DFT results

Li2Mn2AlP3 (space group Imm2) | r2SCAN+rVV10 | net moment 0.00 μB/atom
PbC8Bi (space group Pmmm) | r2SCAN+rVV10 (remark: the magnetic order is undecided) | net moment 0.00 μB/atom
RbMnF4 (space group P4/mmm) | PBE | net moment 0.67 μB/atom
SrP2O4F4 (space group C2/c) | r2SCAN+rVV10 | net moment 0.00 μB/atom
CaThN2 (space group I4_1/amd) | HSE06 | net moment 0.00 μB/atom
RbHgP (space group P6_3/mmc) | HSEsol | net moment 0.00 μB/atom
magnesium sulfate (space group I4_1/amd) | PBE | net moment 0.00 μB/atom
Li3Sb5O13 (space group P1) | r2SCAN | net moment 0.00 μB/atom
LiCoVO4 (space group Imma) | r2SCAN+U+rVV10 | net moment 0.00 μB/atom
SrPdCl4 (space group I4/mcm) | r2SCAN+rVV10 | net moment 0.00 μB/atom
boron phosphide (space group Fm-3m) | PBE | net moment 0.00 μB/atom
sodium manganese dioxide (space group P2_1/c) | PBE | net moment 0.00 μB/atom
Na2CaO2 (space group C2/c) | r2SCAN | net moment 0.00 μB/atom
Pb2ZnMoO6 (space group Cm) | r2SCAN+rVV10 | net moment 0.00 μB/atom
BC2N (space group R3m) | PBE | net moment 0.00 μB/atom
Tl2ThCl6 (space group Fm-3m) | r2SCAN | net moment 0.00 μB/atom